{"formula": "InGaZnO4 in the amorphous phase", "case": "O atom (neighbours Ga at 1.96 Å (which has 3 O), Ga at 2.00 Å (5 O), Zn at 2.04 Å (4 O), In at 2.30 Å (5 O); 2.87 Å from the defect) at an O vacancy (charge +1; the missing O was bonded to 1 In, 2 Ga and 1 Zn; nearest metals Ga at 2.0 Å, In at 2.4 Å, Ga at 2.5 Å, Ga at 2.8 Å and Zn at 2.9 Å)", "xc": "HSE06 on r²SCAN geometries", "remark": "not checked against measurements; a learned potential made the glass; it may ionize in a larger cell; this form is never the stable one in HSE06", "oxygen-17 isotropic hyperfine coupling (HFC) [MHz]": -103, "principal ¹⁷O hyperfine coupling constant of smallest magnitude [MHz]": -93.0, "intermediate-magnitude principal value of the ¹⁷O hyperfine tensor [MHz]": -93.0, "principal ¹⁷O hyperfine coupling constant of largest magnitude [MHz]": -122}